DFT results

HSE06 hybrid DFT run on ordered Hf0.5Zr0.5O2 in Pc, Y–Ga defect pair (Y(Hf)–Ga(Hf)), long-range-ordered alloy (remark: the host may rearrange around Ga_Hf–Y_Hf(+2); the host may rearrange around Ga_Hf–Y_Hf(+1)) finished: trap level Et − Ev (2+/+) = 0.48 eV, trap depth Ec − Et (2+/+) = 5.10 eV